Calculated properties

When Pt2Ni2CuRu3 [Fmmm, no. 69] is calculated with r2SCAN meta-GGA, the density of states within about 0.2 eV of the Fermi level is 1.465 states/eV per atom.
When Sb2Se2Te [R3m, no. 160] is calculated with r2SCAN0 (remark: doubtful: the step to a band edge, which was taken from another method's bands, may not hold here), the calculated smallest direct gap is 0.833 eV.
We ran LDA (VWN) on gray antimony (Sb) (+2.25% shear deformation between [1-100] and [0001]) and found that its density of states within about 0.2 eV of the Fermi level is 0.073 states/eV per atom.
When LiZrNO [Pmmn, no. 59] is calculated with DFT (PBEsol), the volume is 10.8 Å³ per atom.
When Zr3FeZn2 [P4/mmm] is calculated with DFT (PBEsol), the elastic constant C13 is 103.9 GPa, the elastic constant C33 is 159.5 GPa, the elastic constant C44 is 25.79 GPa, the largest spin moment on one atom is 0.920 μB, the Poisson's ratio (Hill average) is 0.373 and the longitudinal speed of sound in a polycrystal is 4.821 km/s.
We ran HISS+SOC on In3Li [Pm-3m, no. 221] (remark: doubtful: differences from other cells or methods may come from unequal k-meshes, smearings or other settings) and found that its density of states within about 0.2 eV of the Fermi level is 0.385 states/eV per atom and its mean Fermi velocity is 11.61 10⁵ m/s.
When Ba2CuAuO4 [P4/mmm, no. 123] (-2% biaxial strain parallel to (100)) is calculated with r2SCAN meta-GGA, the lowest optical phonon at the zone centre (negative if imaginary) is 73.21 cm⁻¹.
We ran DFT (PBEsol) on double perovskite Ba2ScSbO6 (+1.5% biaxial strain parallel to (001)) (remark: without LO-TO splitting) and found that its highest zone-center phonon frequency is 723 cm⁻¹.
We ran r2SCAN meta-GGA on Nb5CN4 [P-6m2, no. 187] and found that its density of states within about 0.2 eV of the Fermi level is 0.289 states/eV per atom.
We ran DFT (PBEsol) on AuSnSb [Pmn21, no. 31] and found that its lowest optical phonon at the zone centre (negative if imaginary) is 44.27 cm⁻¹, its electron-phonon coupling constant λ is 0.428 and its electrons' mean free path at 300 K is 8.765 nm.
When W2GaC [R3m, no. 160] (+2.4% equibiaxial strain in (0001), other strain components zero) is calculated with vdW-DF-cx, the density of states within about 0.2 eV of the Fermi level is 0.624 states/eV per atom and the mean Fermi velocity is 4.799 10⁵ m/s.
When NiCu2Al [P4/mmm, no. 123] is calculated with DFT (PBEsol), the bulk modulus is 170 GPa.
When BeCdZn2Te4 [R3m, no. 160] is calculated with r2SCAN meta-GGA, the lowest optical phonon at the zone centre (negative if imaginary) is 28.89 cm⁻¹, the mean electronic relative permittivity is 7.549 and the long-wavelength refractive index (mean over directions) is 2.748.
We ran PET-OMat-S (machine-learned potential) on zinc-blende BP [F-43m] and found that its mean lattice thermal conductivity at 300 K is 406.9 W/(m K) and its mean lattice thermal conductivity at 300 K with a single isotope of each element is 454.4 W/(m K). Measurements on BP (F-43m) find a thermal conductivity of 500 W/(m K) (cubic, 298 K).
We ran PET-MAD-S 1.6 (machine-learned potential) on MgZn2O3 [P63mc, no. 186] and found that its volume is 11.8 Å³ per atom.
When 4H-ZnS [P63mc] (-1.2% uniaxial strain along [11-20]) is calculated with DFT (PBEsol), the lowest optical phonon at the zone centre (negative if imaginary) is 54.77 cm⁻¹, the mean lattice thermal conductivity at 300 K is 33.64 W/(m K), the lattice thermal conductivity across the c axis at 300 K is 33.72 W/(m K), the lattice thermal conductivity along the c axis at 300 K is 33.48 W/(m K) and the mean lattice thermal conductivity at 300 K with a single isotope of each element is 37.91 W/(m K). Measurements on unstrained ZnS (phase not stated) find a thermal conductivity of 27 W/(m K) (polycrystal, CVD, multispectral grade). Measurements on unstrained ZnS (wurtzite, P63mc) find a thermal conductivity of 27 W/(m K) (in the basal plane). Measurements on unstrained ZnS (zincblende, F-43m) find a thermal conductivity of 26.4 W/(m K) (273 K, natural mineral).